Computed values

[SevenNet-0 (machine-learned potential)] Sn3GeO8 (Cmmm, #65) (remark: without LO-TO splitting): highest Γ-point phonon frequency = 728 cm-1
[PET-OMat-S (machine-learned potential)] cubic BaSnO3 (Pm-3m, #221), -1.5% uniaxial strain along [110] (remark: without LO-TO splitting): highest Γ-point phonon frequency = 593 cm-1 [observed: BaSnO3 (cubic perovskite, Pm-3m): highest zone-centre phonon = 723 cm⁻¹ (single crystal, LO3 mode, flux-grown, far-IR spectroscopy)]